NbFeSe₄ [P2/m, no. 10] / PBEsol (remark: doubtful: it includes the strain energy of another functional's geometry) / ΔHf: -0.47 eV atom⁻¹
Ga₈Te₂Se₃S₃ [P3m1, no. 156] / PBE (remark: doubtful: it includes the strain energy of another functional's geometry) / ΔHf: -0.50 eV atom⁻¹
CSi₄ [C2, no. 5] / HSE06@PBE / computed smallest direct gap: 1.075 eV
Zr₂Mg₃O₇ [Cmc2₁, no. 36] / MACE-MPA-0 (machine-learned potential) / ΔHf: -3.07 eV atom⁻¹